Computed values

We ran r2SCAN meta-GGA on perovskite CaPbO3 (partner: Pt(111)) and found that its work of adhesion at the interface with Pt(111) calculated with the r2SCAN functional is 1.64 J m-2.